Computed values

RPBE + transition-state theory with r2SCAN vibrations predicts that LaSi2 (#141) (0.2 at.% excess La) (remark: the same calculation in r2SCAN missed its lab check on diffusion in compounds; leaves out a mechanism that could be faster; a lower path may exist) has a diffusion activation energy Q of La in the c direction at 300 °C (net atomic transport, not tracer) of 3.88 eV, a log₁₀(D_c / cm² s⁻¹) for net La transport at 100 °C (non-tracer) of -50.8, a log₁₀(D_c / cm² s⁻¹) for net La transport at 300 °C (non-tracer) of -32.5 and a log₁₀(D_c / cm² s⁻¹) for net La transport at 400 °C (non-tracer) of -27.5. RPBE + transition-state theory with r2SCAN vibrations predicts that LaAl2 (#227) (0.2 at.% excess La) (remark: the same calculation in r2SCAN missed its lab check on diffusion in compounds; a lower path may exist) has an Arrhenius activation energy of the La net-transport diffusion coefficient (not the tracer one) at 300 °C of 1.49 eV, a base-10 logarithm of the net-transport diffusion coefficient of lanthanum, as distinct from its tracer value, in cm²/s at 100 °C of -25.3, a base-10 logarithm of the net-transport diffusion coefficient of lanthanum, as distinct from its tracer value, in cm²/s at 300 °C of -18.3 and a base-10 logarithm of the net-transport diffusion coefficient of lanthanum, as distinct from its tracer value, in cm²/s at 400 °C of -16.3.